DD-PBE0 on HSE06 geometries predicts that In on Ga's site next to Mg on Ga's site in wurtzite GaN [P63mc] (charge 0, spin 1/2, about C1 symmetry) (remark: may not be the lowest state of this charge; the cell is far too small for this state; sensitive to the k-mesh) has a summed spin population Σρ(Ga) of -0.06 electrons, a summed spin population Σρ(In) of 0.00 electrons, a summed spin population Σρ(Mg) of 0.00 electrons and a summed spin population Σρ(N) of 1.05 electrons.
r2SCAN on HSE06 geometries predicts that a Zn–Zr defect pair (Zn_Ga–Zr_Ga) in beta-gallium(III) oxide [#12] (charge +1, spin 1/2, on the Ga site with 4 O at a mean 1.84 Å and the Ga site with 6 O at a mean 2.00 Å, about C1 symmetry) has a summed spin population Σρ(Ga) of -0.02 electrons, a summed spin population Σρ(O) of 1.01 electrons, a summed spin population Σρ(Zn) of 0.01 electrons and a summed spin population Σρ(Zr) of 0.00 electrons.